Simulation summary

- SrZnIn2 in Cmcm: r2SCAN interband imaginary permittivity ε″ at 0.5 eV 37, interband imaginary permittivity ε″ at 0.75 eV 30, interband imaginary permittivity ε″ at 1 eV 25, interband imaginary permittivity ε″ at 1.25 eV 26, interband imaginary permittivity ε″ at 1.5 eV 29, interband imaginary permittivity ε″ at 2 eV 30
- tetragonal W6MoCr in #123: r2SCAN interband imaginary permittivity ε″ at 3 eV 23, interband imaginary permittivity ε″ at 5 eV 23
- tetragonal Y2Au3Ga4Al in #115: r2SCAN interband imaginary permittivity ε″ at 0.5 eV 41, interband imaginary permittivity ε″ at 0.75 eV 31, interband imaginary permittivity ε″ at 1 eV 23, interband imaginary permittivity ε″ at 1.25 eV 18, interband imaginary permittivity ε″ at 1.5 eV 19, interband imaginary permittivity ε″ at 2 eV 20
- Nb5Ag in Cmmm: r2SCAN interband imaginary permittivity ε″ at 0.5 eV 100, interband imaginary permittivity ε″ at 0.75 eV 74, interband imaginary permittivity ε″ at 1 eV 63, interband imaginary permittivity ε″ at 1.25 eV 49, interband imaginary permittivity ε″ at 1.5 eV 39, interband imaginary permittivity ε″ at 2 eV 28
- hexagonal CaY2Mg6 in #191: r2SCAN interband imaginary permittivity ε″ at 0.5 eV 84, interband imaginary permittivity ε″ at 0.75 eV 57, interband imaginary permittivity ε″ at 1 eV 32, interband imaginary permittivity ε″ at 1.25 eV 16, interband imaginary permittivity ε″ at 1.5 eV 12, interband imaginary permittivity ε″ at 2 eV 12
- Hf2Ga2Al in C2/m: r2SCAN interband imaginary permittivity ε″ at 0.5 eV 50, interband imaginary permittivity ε″ at 0.75 eV 36, interband imaginary permittivity ε″ at 1 eV 25, interband imaginary permittivity ε″ at 1.25 eV 24, interband imaginary permittivity ε″ at 1.5 eV 23, interband imaginary permittivity ε″ at 2 eV 22
- tetragonal ScAu2Zn4 in #136: r2SCAN interband imaginary permittivity ε″ at 0.5 eV 96, interband imaginary permittivity ε″ at 0.75 eV 54, interband imaginary permittivity ε″ at 1 eV 42, interband imaginary permittivity ε″ at 1.25 eV 29, interband imaginary permittivity ε″ at 1.5 eV 25, interband imaginary permittivity ε″ at 2 eV 19
- orthorhombic Mg8Au3Bi2 in #65: r2SCAN interband imaginary permittivity ε″ at 3 eV 16, interband imaginary permittivity ε″ at 5 eV 4.6